Computed values

r2SCAN+rVV10 predicts that the (0 0 1) facet of NiHfAs2 (Pnma, No. 62) (19.4 Å thick) has a vacuum work function of 4.87 eV.